First-principles data

- Sm2RhAg in Fm-3m, cubic: r2SCAN, from the optical spectrum plasma energy of the free electrons 5.29 eV
- InTaN2 in I-42d, tetragonal: r2SCAN+rVV10 calculated band gap 1.11 eV